[DD-RSH-CAM] cubic Dy2O3, palladium replacing dysprosium, at the 8a Wyckoff position with 6 O nearest neighbours, average distance 2.28 Å: distance from the Pd atom to its nearest neighbour, O (charge -1) = 2.30 Å, displacement of the Pd atom from the lattice site (charge -1) = 0.00 Å, distance from the Pd atom to its nearest neighbour, O (charge -2) = 2.37 Å, displacement of the Pd atom from the lattice site (charge -2) = 0.00 Å, distance from the Pd atom to its nearest neighbour, O (charge -3) = 2.08 Å, displacement of the Pd atom from the lattice site (charge -3) = 1.27 Å